Simulation summary

Crystal  System  Theory  Remark  ΔBE(Hf 4f7/2) vs. the substrate peak [eV]  Hf 4f7/2 initial-state shift vs. the substrate line [eV]  Final-state contribution to the Hf 4f7/2 core-level shift relative to the substrate peak [eV]
clean monoclinic HfO2(-111) surface  surface Hf atom (bonded to 6 O, and to N of the adsorbate; 0.8 Å below the adsorbate-free surface's top heavy atom; one of 2 alike) beside intact adsorbed ZrCp(NMe2)3, coverage 0.76 per nm²  r2SCAN ΔSCF on r2SCAN+rVV10 geometries  its lab check passed, but had no case like this; less sure for a transition metal in a compound  -0.23  -0.22  -0.01